Computed values

formula & space group & method & VBM depth below vacuum [eV] \\
\hline
Y$_{2}$Be$_{2}$GeO$_{7}$(100) slab & No. 113 & r2SCAN meta-GGA & 6.20 \\